Simulation summary

Formula & Symmetry & System & Functional & Remark & Result \\
\hline
α-cristobalite SiO2(101) with 4.9 single silanols per nm² & - & reaction Mg-O-H* + SiH3(NiPr2) → Mg-O-SiH3* + HNiPr2 (next cycle's ligand exchange; following O-H* + MgCp2 → O-Mg(C5H5)* + CpH and then O-Mg(C5H5)* + H2O → O-Mg(OH)* + CpH; the grafted Mg is bonded to two O and one OH of the surface), 1.63 nm² cell & r2SCAN+rVV10 & not checked against measurements; the reference surface relaxed to a lower form; the starting fragment isn't quite the equation's; the surface rearranged as it relaxed & reaction energy (from the separated reactants to the separated products) -0.62 eV \\
amorphous indium-zinc oxide (5:1 In:Zn) & - & O atom (bonded to 4 In; 2.51 Å from the defect) at interstitial H (charge +1; as a hydroxyl; nearest metals In at 2.6 Å, In at 2.6 Å, In at 2.6 Å, In at 2.8 Å and Zn at 2.8 Å) & r2SCAN meta-GGA & not checked against measurements; a learned potential made the glass; includes a lasting rearrangement of the glass; without the cell's charged background, about 0.2 eV higher per unit of positive charge; with the core hole its sign may differ & initial-state O 1s binding-energy shift (relative to its element's mean in the defect-free film) 0.13 eV; initial-state O 1s binding-energy shift (relative to the same atom without the defect) -0.02 eV \\
HF$_{2}$⁻-induced splitting of the Si–N bond of the water-solvated silicon nitride cluster Si(OH)$_{3}$-NHSiH$_{3}$ & - & 4 further explicit waters, etchant at 1 mol/L, associative path & PBE0-D3(BJ)/SMD//B3LYP-D4 & this method missed its lab check & Gibbs energy of the product complex relative to the separated reactants (25 °C) -39.5 kJ/mol \\
bare Co(0001) & - & Cl atom (in AlCl2; bonded to Al) of the adsorbed product of the step AlCl3 → AlCl2* + Cl*, coverage 1.19 per nm² & RPBE ΔSCF on r2SCAN+rVV10 geometries & its lab check passed, but had no case like this; the product may have lower forms & core-level Cl 2p3/2 binding energy (from the Fermi level, calibrated to one measured line) 198.94 eV \\
NH* → H* + N* on Rh(100) & - & - & r2SCAN+rVV10//rev-vdW-DF2 & the same calculation in rev-vdW-DF2 missed its lab check & activation barrier from the adsorbed reactant 1.46 eV \\
gas-phase reaction B(CH$_{3}$)$_{3}$ + SiH$_{3}$N(CH$_{3}$)$_{2}$ → B(CH$_{3}$)$_{2}$(N(CH$_{3}$)$_{2}$) + SiH$_{3}$CH$_{3}$ & - & - & ωB97X-D3(BJ) & - & activation entropy at 298 K and 1 bar (from separated reactants, singlet path) -224.1 J/(mol K); zero-point contribution to the activation enthalpy (from separated reactants, singlet path) 16.9 kJ/mol \\
perovskite (BaTiO$_{3}$)_8 cell with Zn occupying 1 and Nb occupying 2 of the Ti positions & - & lowest arrangement found, stress-free, space group Cm, pseudocubic axes a ≤ b ≤ c, single domain at 0 K and fixed strain & DFT-LDA & the same calculation in r2SCAN+rVV10 missed its lab check; the cell is polar, so this may be a frozen ferroelectric's response & permittivity between fields of ±1 MV/cm (along c) 87.2; polarization induced by 1 MV/cm (along c, in the stiffer sense) 6.55 μC/cm²; energy density stored at 1 MV/cm (along c, in the stiffer sense) 3.00 J/cm³; polarization induced by 1 MV/cm (along c, in the softer sense) 8.72 μC/cm²; energy density stored at 1 MV/cm (along c, in the softer sense) 4.27 J/cm³ \\
gaseous Ir(hfac) & - & name: (hexafluoroacetylacetonato)iridium & binary-encounter-Bethe (BEB) theory on G0W0 levels//ωB97X-D3(BJ) & not checked against measurements & total electron-impact ionization cross section at 50 eV 22.7 Å²; total electron-impact ionization cross section at 70 eV 25.2 Å²; total electron-impact ionization cross section at 100 eV 25.9 Å²; total electron-impact ionization cross section at 200 eV 22.5 Å²; total electron-impact ionization cross section at 500 eV 14.2 Å²; total electron-impact ionization cross section at 1000 eV 8.92 Å² \\
4H-SiC & P6$_{3}$mc & substitutional vanadium impurity at the silicon site neighboring interstitial hydrogen, 4H polytype, charge -2, spin 1, on the quasi-cubic site of Si, about Cs symmetry, nucleus: Si with 4 C at 1.83 to 1.93 Å and 1 H at 1.87 Å, 2.94 Å from the atom with the most spin, mean of 2 alike & r2SCAN on HSE06 geometries & the isotropic part lacks core polarization & isotropic ²⁹Si hyperfine coupling a -21.1 MHz; axial ²⁹Si hyperfine coupling b (A∥ = a + 2b) -0.82 MHz \\
[Ru(H$_{2}$PO$_{4}$)$_{2}$(H$_{2}$O)$_{4}$]⁺(aq) + H$_{2}$PO$_{4}$⁻(aq) ⇌ [Ru(H$_{2}$PO$_{4}$)$_{3}$(H$_{2}$O)$_{3}$](aq) + H$_{2}$O & - & ligand, in any protonation state: phosphate & PBE0-D3(BJ)/SMD//B3LYP-D4 with 12 explicit outer waters & the same calculation in ωB97M-V/SMD missed its lab check; the method's mean absolute error on like measurements is 3.3 log units & log10 of the binding constant at 25 °C -1.4 \\
InMe3 adsorbed on bare amorphous HfO2 & - & coverage 0.84 per nm², reacted: split into InC2H6 (on O) and CH3 (on Hf), 1 In-C bond opened & ωB97M-V//r2SCAN+rVV10 & not checked against measurements; one small patch, and a learned potential made the glass; other products may be lower & reactive adsorption energy from the gas (negative if exothermic) -2.21 eV \\
InAlP$_{2}$:Ge (space group P-4m2) with Ge substituting 1.56% of P, [Ge_P] = 3.4×10²⁰ cm⁻³ & - & ordered alloy, periodic array of neutral dopants, at the undoped r2SCAN lattice, no spin-orbit coupling & LAK on r2SCAN geometries & not checked against measurements & calculated mean energy of the minority-spin impurity band in the gap (above the valence band edge) 0.67 eV; calculated bottom of the minority-spin impurity band in the gap (above the valence band edge) 0.57 eV; calculated top of the minority-spin impurity band in the gap (above the valence band edge) 0.80 eV; filling of the minority-spin impurity band in the gap 0.0 %; share on Ge of the minority-spin impurity band in the gap 28 %; share on Ge's neighbors of the minority-spin impurity band in the gap 29 % \\
hexagonal La2O3 & P-3m1 & Cu on La's site, net spin 2 μB at charge +2 and 1 μB at charge +1 & r2SCAN + one-dimensional multiphonon theory with HSE06 coupling & it has rearranged away from the named sites; the same atoms are lower as another defect; one charge would lose its carrier to a band; the host also self-traps holes; from an extrapolated curve; such values missed their lab check badly, and real capture can be far faster & direct multiphonon capture cross-section at 300 K (hole capture at charge +1) 7.6e-20 cm² \\
single Cr atom adsorbed on the H-passivated Si(100)-2×1 surface with one H per dimer atom & - & - & transition-state theory on PBEsol with r2SCAN+rVV10's prefactor & the same calculation in r2SCAN+rVV10 missed its lab check on barriers; the adatom is metastable, as it's lower once it enters or rearranges the surface; it lies within the top layers, so is no ordinary adatom; assumes that the spin changes freely along the path & rate per path of hopping in the easiest direction (25 °C) 0.15 s⁻¹; rate per path of hopping in the easiest direction (100 °C) 75 s⁻¹; rate per path of hopping in the easiest direction (250 °C) 92000 s⁻¹; rate per path of hopping in the easiest direction (400 °C) 4.7e+06 s⁻¹ \\
CH$_{3}$CHNCH$_{3}$ on Al/Cu-terminated η2-CuAl(001) (axis setting b < c < a) & - & - & RPBE//rev-vdW-DF2 & the same calculation in rev-vdW-DF2 missed its lab check & adsorption energy (negative if bound) -0.78 eV; formation energy (against CH4(g), NH3(g) and H2(g)) 3.02 eV \\
Si(OSiH$_{3}$)(OH)$_{2}$–CH$_{3}$ + NH$_{2}$O⁻(aq) (Si–C cleavage, low-k SiCOH cluster model) & - & 3 further explicit waters, etchant at 1 mol/L, associative path & LC-ωPBE-D3(BJ)/SMD//B3LYP-D4 & this method missed its lab check; B3LYP-D4 and ωB97M-V disagree, so the saddle may be misplaced & Gibbs energy barrier at 25 °C (largest rise from the reactants or any minimum reached first) 157.3 kJ/mol; log10 of the Eyring rate per bond in s⁻¹ (25 °C, 1 mol/L of etchant) -14.8 \\
cubic TiN & Fm$\bar{3}$m & open step along [11$\bar{2}$] on the N-terminated (111) surface, unreconstructed, one layer high, from the vicinal (243) surface with terraces 8.9 Å wide, second lowest-energy edge termination in PBEsol at midway chemical potentials, whose least coordinated atom is N with 2 neighbours, stoichiometric & DFT (PBEsol) & the same calculation in r2SCAN+rVV10 missed its lab check; may include a rearrangement that the flat terrace's cell can't make; the unreconstructed terrace may be unstable against steps & step formation energy per period 960 meV; step formation energy per length 186.1 meV/Å \\
ZrSi2 & Cmcm & Pd migration by the vacancy mechanism, on Si's site, paired with a vacancy of Si, axes c < a < b, rich limits set by the pure elements or spontaneous vacancies, ignoring other compounds & optB86b-vdW on r2SCAN geometries & the same calculation in r2SCAN missed its lab check; diffusion in real samples may be far faster & activation energy of diffusion with equilibrium vacancies (Zr-rich) 1.59 eV; activation energy of diffusion with equilibrium vacancies (Si-rich) 2.59 eV \\
beta-Ga2O3 & C2/m & Be on Ga's site next to Li on Ga's site, in its lowest form at each charge & HSE06 hybrid DFT & the supercell may bias an open shell's anisotropy; not checked against measurements & lowest principal value of the elastic dipole (positive if it expands the crystal) (charge 0) -16.0 eV; middle principal value of the elastic dipole (positive if it expands the crystal) (charge 0) -1.6 eV; highest principal value of the elastic dipole (positive if it expands the crystal) (charge 0) 8.4 eV \\
rhombohedral Bi$_{2}$Se$_{3}$ & R$\bar{3}$m & interstitial hydrogen & r2SCAN+rVV10 & - & distance from the H atom to its nearest neighbour, Se (charge +1) 1.56 Å \\
wurtzite GaN & P6$_{3}$mc & boron-iron pair ($\mathrm{B_{Ga}}$–$\mathrm{Fe_{Ga}}$), charge -1, spin 2, about C1 symmetry, nucleus: Ga with 4 N at 1.91 to 2.00 Å, 3.09 Å from the atom with the most spin & PBEsol on HSE06 geometries & the isotropic part lacks core polarization & isotropic ⁶⁹Ga hyperfine coupling a 6.99 MHz; axial ⁶⁹Ga hyperfine coupling b (A∥ = a + 2b) 0.69 MHz \\
gas-phase ligand exchange Co(acac)2 + SiH(CH3)3 → CoH(acac) + Si(CH3)3(OC(CH3)(CHC(CH3)(O))) & - & acac: acetylacetonate & ωB97M-V//ωB97X-D3(BJ) & not checked against measurements & reaction enthalpy at 298 K 133.9 kJ/mol; Gibbs energy of reaction at 100 °C and 1 bar 118.5 kJ/mol; Gibbs energy of reaction at 200 °C and 1 bar 114.4 kJ/mol; Gibbs energy of reaction at 300 °C and 1 bar 110.2 kJ/mol; Gibbs energy of reaction at 400 °C and 1 bar 106.0 kJ/mol \\
clean Ru(0001) surface & - & band of the torsion of CH3 bonded to N (the lower in wavenumber of 2 such; 2 modes per cell) at the reacting site after the step Ta(NMe2)5 → Ta(NMe2)4* + NMe2*, 1.0 nm² cell & r2SCAN+rVV10 & not checked against measurements; the product may have lower forms & infrared intensity (per cell, field normal to the surface) 0.8 km/mol \\
monoclinic ZrO2 & P21/c & Ca on Zr's site next to a vacancy of O, charge -1, spin 1/2, on the O site with 3 Zr at a mean 2.09 Å, about C1 symmetry, nucleus: Zr with 6 O at 2.04 to 2.26 Å, with the most spin & DD-PBE0 on HSE06 geometries & hardly checked against measurements for such a metal; the orbital term is left out, and may be large; the isotropic part lacks core polarization & axial ⁹¹Zr hyperfine coupling b (A∥ = a + 2b) -16.0 MHz \\